DFT results

Q: What does PBEsol ΔSCF on r²SCAN+rVV10 geometries give for a surface Ru atom (bonded to 2 H and 9 Ru, and to C of the adsorbate; 0.2 Å above the adsorbate-free surface's top heavy atom) beside reacted hexafluorobutadiene (turned into C4HF6 (with H from the slab, on Ru)) on Ru(0001) with 1 ML of H in fcc sites (coverage 0.99 × 10¹⁴ cm⁻²) (remark: its lab check passed, but had no case like this; other products may be lower)?
A: The EB(Ru 3d5/2) (EF = 0, calibrated to one experimental line) is 279.85 eV and the Ru 3d5/2 binding energy shift relative to the substrate peak is -0.14 eV.

Q: What does PBEsol ΔSCF on r²SCAN+rVV10 geometries give for a surface Ru atom (bonded to 6 Al and 4 Ru, and to Cl of the adsorbate; 0.1 Å above the adsorbate-free surface's top heavy atom; one of 5 alike) beside reacted TiCl4 (split into Cl3Ti (on Al and Ru) and Cl (on Al and Ru)) on clean RuAl(110) surface (coverage 1.00 × 10¹⁴ cm⁻²) (remark: its lab check passed, but had no case like this; its calibration, in a metal, may not carry over; other products may be lower)?
A: The EB(Ru 3d5/2) (EF = 0, calibrated to one experimental line) is 278.67 eV.